Q: What does r2SCAN+rVV10 give for the reaction Ga(C2H5)3(g) → Ga(C2H5)2* + C2H5* (dissociative adsorption; Ga(C2H5)2 goes to the N rest atom and C2H5 to the Al adatom) at an adatom and the nearest rest atom (bare Al and bare N) on clean AlN(000-1)-(2×2) surface with Al adatoms (in-plane supercell area 1.00 nm²)?
A: The Bader charge of reacting N (TS) is -2.29 e, the Bader charge of reacting Al (TS) is 2.40 e, the Bader charge of reacting Ga (TS) is 1.41 e and the Bader charge of reacting C (TS) is -0.69 e.

Task: estimate the B2GP-PLYP-D3(BJ)//ωB97X-D3(BJ) result for the reaction AsH3(g) + e⁻ → AsH2⁻(g) + H(g) (remark: not checked against measurements).
Answer: thermodynamic threshold (T = 0 K) 1.90 eV

Q: What does PBE0-D3(BJ)/SMD//B3LYP-D4 give for the reaction in which OH⁻, accompanied by N(CH3)4⁺, splits the Si–N bond of the silicon nitride model fragment Si(NH2)3-N(SiH3)2 in an aqueous medium (reactants plus 3 explicit H2O, preformed etchant complex conc. 1 M, associative mechanism) (remark: this method missed its lab check; ωB97M-V's Si-N barriers are far below those from measured etch rates)?
A: The overall free-energy barrier ΔG‡ (25 °C, largest climb from the reactants or any earlier minimum) is 54.8 kJ mol⁻¹ and the log10 of the Eyring rate constant per bond (s⁻¹) at 25 °C and 1 M preassociated etchant is 3.2.

Task: estimate the a mean-field microkinetic model on r2SCAN+rVV10//rev-vdW-DF2 (worse than guessing on published processes) result for thermal atomic layer deposition of IrAl from IrF6, followed by Al(CH3)2Cl and then H2, on the mixed Al/Ir-terminated IrAl(110) surface (doses: 10 Pa for 2 s then 100 Pa for 10 s then 100 Pa for 10 s, with 5 s purges) (remark: this model missed its lab check; saturation is unsure, as dense layers rebuild the surface; no growth of IrAl, with solid AlF3 favoured; that may be false, as this functional puts deposition too far uphill; not yet steady).
Answer: net number of Al atoms deposited per unit area per cycle at 100 °C -0.0083 atoms/nm² and net number of Ir atoms deposited per unit area per cycle at 100 °C 0.0095 atoms/nm²

Task: estimate the RPBE on rescaled r2SCAN geometries result for a freestanding 0.66 nm (100) film of cubic cobalt monosilicide (P213) (12-atomic-layer slab, Co/Si termination on both sides, each cut 1.32 Å above the adjacent Co/Si layer) (remark: functionals differ widely on its moments).
Answer: maximum atomic magnetic moment 0.80 μB, lowest signed atom-resolved magnetic moment (positive along the largest moment) -0.01 μB and Σμ_i over all atoms in the 12-atom cell 2.48 μB

Task: estimate the B3LYP-D4/C-PCM with 12 explicit outer waters result for aqueous [FeF2(H2O)4]⁺ (octahedral, sextet).
Answer: average Fe–F bond length 1.892 angstrom, average iron–water bond length 2.093 angstrom, number of H-bonds donated by the solute to the outer waters 8 and number of H-bonds accepted from outer-shell waters 3

Task: estimate the r2SCAN+rVV10 result for SrTiO3 (perovskite) (film orientation: (111), biaxial strain: -0.5%, SG: P-1) (remark: not checked against measurements; its symmetry isn't settled).
Answer: Ti effective coordination number 6, largest deviation of Ti from its ideal lattice site 0.00 angstrom and largest deviation of O from its ideal lattice site 0.14 angstrom

Task: estimate the rev-vdW-DF2 on r2SCAN+rVV10 geometries result for the reaction Si-O + H2O → Si-OH + H-O of one molecule with one Si-O bond in borosilicate glass (Si30B8O72 model, Si:B = 15:4) (one typical bond, r = 1.63 Å, θ(Si–O–Si) = 124°, nearest neighbors of attacked Si: 4 O, of leaving O: 2 Si) (remark: the same calculation in r2SCAN+rVV10 missed its lab check on reaction energies; the glass is a bond-switching model).
Answer: ΔEr with respect to the isolated gas molecule and the empty glass host (exothermic if < 0) 0.32 eV